At the r2SCAN level, In12GaBi3 (P4/mmm) shows a ρλ along the worst axis of 12.5 ×10⁻¹⁶ Ω m². At the r2SCAN level, NiIrCuGa (Pmmm) shows a ρλ along the worst axis of 9.57 ×10⁻¹⁶ Ω m². According to r2SCAN+rVV10, MgInAs (R3̄m) has a ρλ along the worst axis of 65.0 ×10⁻¹⁶ Ω m². According to r2SCAN, Ca₃Ni₈Ga (R3m) has a ρλ along the worst axis of 36.6 ×10⁻¹⁶ Ω m² and a spin polarization P of the electric current of -12 %. At the r2SCAN level, Y₂FeIrSi₂ (P4̄m2) shows a ρλ along the worst axis of 33.3 ×10⁻¹⁶ Ω m² and a spin polarization P of the electric current of 13 %. At the r2SCAN level, CaMgAl (Amm2) shows a ρλ along the worst axis of 29.9 ×10⁻¹⁶ Ω m². According to r2SCAN+rVV10, La₄BiTeSe₂ (P2/m) has a ρλ along the worst axis of 34.9 ×10⁻¹⁶ Ω m². At the r2SCAN level, Sc₂NiPt₃ (Cmmm) shows a ρλ along the worst axis of 21.2 ×10⁻¹⁶ Ω m². At the r2SCAN level, Ta₂Al₃ (C2/m) shows a ρλ along the worst axis of 24.6 ×10⁻¹⁶ Ω m². According to r2SCAN, NpSi (Pnma) has a ρλ along the worst axis of 28.1 ×10⁻¹⁶ Ω m² and a spin polarization P of the electric current of -15 %. According to r2SCAN, Ba2Rh3AuSn4 (P-4m2) has a ρλ along the worst axis of 48.8 ×10⁻¹⁶ Ω m². According to r2SCAN, Sc₃ZnAl₂ (P4/mmm) has a ρλ along the worst axis of 27.9 ×10⁻¹⁶ Ω m². At the r2SCAN level, SrMgAu₁₁ (C2/m) shows a ρλ along the worst axis of 20.2 ×10⁻¹⁶ Ω m². At the r2SCAN+rVV10 level, AuSn₃Te₂ (I4/mmm) shows a ρλ along the worst axis of 19.6 ×10⁻¹⁶ Ω m². At the r2SCAN level, Hf2Al (P63/mmc) shows a ρλ along the worst axis of 14.6 ×10⁻¹⁶ Ω m². At the r2SCAN level, Y₃RuAu₂ (P4/mmm) shows a ρλ along the worst axis of 13.4 ×10⁻¹⁶ Ω m². At the r2SCAN level, Rb₄NaF₆ (R3̄c) shows a ρλ along the worst axis of 169 ×10⁻¹⁶ Ω m² and a spin polarization P of the electric current of -100 %. According to r2SCAN, AlRuIrO₆ (P3̄1c) has a ρλ along the worst axis of 33.1 ×10⁻¹⁶ Ω m² and a spin polarization P of the electric current of 33 %. According to r2SCAN, Cu₂Mo₃Se₄ (P1̄) has a ρλ along the worst axis of 138 ×10⁻¹⁶ Ω m². According to r2SCAN, Zr4NiPd (Cmmm) has a ρλ along the worst axis of 13.3 ×10⁻¹⁶ Ω m². At the r2SCAN level, LaNiAg₂ (Cmcm) shows a ρλ along the worst axis of 35.3 ×10⁻¹⁶ Ω m². According to r2SCAN, Eu2Au6Al3 (R-3c) has a ρλ along the worst axis of 27.8 ×10⁻¹⁶ Ω m² and a spin polarization P of the electric current of -26 %. At the r2SCAN level, Sc₄Rh₂Ir (R3̄m) shows a ρλ along the worst axis of 16.3 ×10⁻¹⁶ Ω m². According to r2SCAN, TiV₂Ir₉ (P4/mmm) has a ρλ along the worst axis of 18.4 ×10⁻¹⁶ Ω m².